Simulation summary

Formula & Space group & System & Functional & Result & experiment \\
\hline
Sc6O3N2 & C2/m & - & r2SCAN & lattice parameter a 5.493 Å; lattice parameter b 9.506 Å; length of lattice vector c 5.479 Å; D_calc 4.254 g/cm3; average nearest-neighbor distance 2.184 Å; angle between the a and c axes of the conventional cell 109.4 deg & - \\
Ag5PO4Te & P4/nmm & - & HSE06 & lattice parameter a 7.077 Å; length of lattice vector c 7.415 Å; D_calc 6.814 g/cm3; average nearest-neighbor distance 2.037 Å & - \\
In2Pd4Zr3 & P-3m1 & 3 GPa & r2SCAN & lattice parameter a 4.619 Å; length of lattice vector c 8.751 Å; D_calc 9.540 g/cm3; average nearest-neighbor distance 2.743 Å; shortest Zr–X distance (X in the first shell) 2.754 Å; longest Zr bond length in the first coordination shell 3.406 Å & - \\
Rh4CuZnGa2 & P4/mmm & P4/mmm order with 67% unlike pairs & r2SCAN & lattice parameter a 4.219 Å; length of lattice vector c 5.964 Å; D_calc 10.63 g/cm3; average nearest-neighbor distance 2.582 Å & - \\
Bi2Sb2Se3Te3 & Pm & - & r2SCAN & lattice parameter a 7.983 Å; lattice parameter b 4.271 Å; length of lattice vector c 9.816 Å; D_calc 6.719 g/cm3; average nearest-neighbor distance 2.769 Å; angle between the a and c axes of the conventional cell 108.9 deg & - \\
Al4GaN2P3 & I-4m2 & -0.5% uniaxial deformation along [001] & HSE06 & lattice parameter a 3.584 Å; length of lattice vector c 24.42 Å; D_calc 3.162 g/cm3; average nearest-neighbor distance 2.119 Å; shortest N–X distance (X in the first shell) 2.000 Å; longest N bond length in the first coordination shell 2.005 Å & - \\
Sn2NiLa & Cmcm & biaxially strained by +0.8% in the (001) plane & r2SCAN & lattice parameter a 4.567 Å; lattice parameter b 18.45 Å; length of lattice vector c 4.521 Å; D_calc 7.588 g/cm3; average nearest-neighbor distance 2.745 Å; shortest Ni–X distance (X in the first shell) 2.492 Å & - \\
D019 Ir3Mo & - & biaxially strained by -1% in the (0001) plane & r2SCAN & lattice parameter a 5.457 Å; length of lattice vector c 4.423 Å; D_calc 19.58 g/cm3; average nearest-neighbor distance 2.714 Å; shortest Mo–X distance (X in the first shell) 2.717 Å; longest Mo bond length in the first coordination shell 2.729 Å & unstrained Ir3Mo (MgCd3 type, P63/mmc): a = 5.487, c = 4.385 Å \\